First-principles data

transition-state theory on ωB97M-V//r2SCAN+rVV10 gives the ligand transfer O* + SOBr2 → O-SOBr* + Br*, which hands Br to a top Si atom (originally bonded to 4 O) on amorphous SiO2 at a free-OH density of 1.4 nm⁻² (1.45 nm² cell) (remark: not checked against measurements; a lower path may exist; one patch of a glass that a learned potential made; the barrier may be largely the molecule's release from another site; the site is in a strained three-membered ring; the surface is metastable, as it has a lower form) a log10 r (r in s⁻¹ per free site) from the gas phase at 1 Torr, 150 °C of -14.8, a log10 r (r in s⁻¹ per free site) from the gas phase at 1 Torr, 250 °C of -12.0, a log10 r (r in s⁻¹ per free site) from the gas phase at 1 Torr, 350 °C of -10.1, a log10 k_ads→TS (s⁻¹) at 150 °C, adsorbed state as reactant of -11.8, a log10 k_ads→TS (s⁻¹) at 250 °C, adsorbed state as reactant of -7.0 and a log10 k_ads→TS (s⁻¹) at 350 °C, adsorbed state as reactant of -3.8.